copper monosulfide (CuS) (P4$_{2}$/mmc), +3% uniaxial strain along [110]
functional: PBE+D4
calculated VBM–CBM gap: 0.00 eV

K$_{2}$NaCl$_{3}$ (P$\bar{3}$m1), +1.2% biaxial strain in the (0001) plane
functional: GW (G0W0 from PBE)
calculated minimum direct band gap: 7.785 eV

FeSi-type osmium monosilicide (P2$_{1}$3)
functional: HSE06
calculated VBM–CBM gap: 1.14 eV
experiment: band gap 0.34 eV (cubic)

hexagonal tungsten disilicide (P6$_{2}$22), -3% biaxial strain in the (0001) plane
functional: HSE06
calculated VBM–CBM gap: 0.72 eV
experiment: WSi2 (hexagonal, P6222): band gap 0.4 eV (film, thermal gap from intrinsic region above 800 K, metastable phase, sheet resistivity vs temperature)

Mg$_{6}$S$_{2}$Se$_{3}$Te (P3m1)
functional: r²SCAN
calculated VBM–CBM gap: 2.05 eV

Rb2PdTe2 (Immm)
functional: HSE06@PBE
calculated VBM–CBM gap: 0.92 eV

RuNi$_{5}$Cu (P$\bar{6}$m2)
functional: SevenNet-l3i5 (machine-learned potential)
K$_{0}$: 188 GPa

Fe2CoNi (P4/mmm)
functional: MACE-MPA-0 (machine-learned potential)
lowest zone-center optical phonon frequency (negative if imaginary): 112.5 1/cm

SrMnInF$_{7}$ (C2/c)
functional: r²SCAN
net magnetization: 0.00 μB per atom

Zr$_{4}$O$_{7}$Te (Pmm2), -1.2% uniaxial strain along [010]
functional: PBEsol
longest O–X distance (X = first-shell neighbor): 2.251 Å
mean strain normal to the load axis: 0.265 %

ordered Hf$_{0.5}$Zr$_{0.5}$GeO$_{4}$ (I$\bar{4}$), +0.8% biaxial strain in the (001) plane
functional: PBE
strain energy E$_{s}$: 1.922 meV atom⁻¹
average of the two in-plane principal stresses (tension taken as positive): 3.643 GPa

ordered LiFeP$_{0.5}$As$_{0.5}$ (P4mm), spins alternating (110) planes
functional: PBEsol
remark: doubtful: it includes the strain energy of another functional's geometry
relative energy vs. the run started from ferromagnetic order: -22.67 meV per Fe atom